When W (bcc) sigma-5 (210)[001] symmetric tilt boundary containing O (one W atom replaced by solute per 0.90 nm² of GB, 0.4 Å from the boundary plane) is calculated with r2SCAN (remark: this method missed its lab check; the solute relaxes over 1 Å off that site), the ΔE_seg from a bulk W interstitial site (negative = attractive) is -2.68 eV.